formula; symmetry; case; theory; formation enthalpy [eV/atom]
Na1 S2 Sc1; P63/mmc; spin-restricted; DFT (r2SCAN); -2.0